DFT (PBEsol) run on F6 Mg2 Na1 Rb1 in P4/mmm (remark: doubtful: it includes the strain energy of another functional's geometry) finished: mixing energy relative to RbMgF₃ and NaMgF₃ in the Pm-3m structure = 4.158 meV atom⁻¹